Calculated properties

| compound | system | theory | remark | result |
|---|---|---|---|---|
| unsupported (111) nanosheet comprising 5 cationic layers of m-ZrO2 (P21/c) | exchange of one O for 2 Cl on both faces, 1 per face per 49 Å² cell | r²SCAN+rVV10 | the same calculation in HSE06 missed its lab check; the k-mesh can miss a band edge | ionization energy from the bulk VBM at the surface with the higher vacuum level 8.58 eV; ionization energy from the bulk VBM at the surface with the lower vacuum level 8.21 eV |
| free-standing (112) slab of tetragonal (P42/nmc) Hf0.5Zr0.5O2 with 8 cation layers | indexed with a = 3.6 Å, b = 3.6 Å, c = 5.2 Å, alternating Hf/Zr layers, coverage of 3 H2O per 37 Å² surface cell on each side | r²SCAN+rVV10 | not checked against measurements; it may have no barrier to the lower form; some molecules are loosely bound and turn easily; sensitive to the arrangement of H; only metastable; the k-mesh can miss a band edge | mean IE of the two faces 7.26 eV; mean of the top- and bottom-surface EAs 2.21 eV; calculated electronic band gap (counting any surface states) 5.05 eV |
| unsupported (001) nanosheet comprising 6 cationic layers of m-HfO2 (P21/c) | uncovered surfaces | r²SCAN+rVV10 | not checked against measurements; the k-mesh can miss a band edge | mean IE of the two faces 7.40 eV; mean of the top- and bottom-surface EAs 3.22 eV; calculated electronic band gap (counting any surface states) 4.18 eV |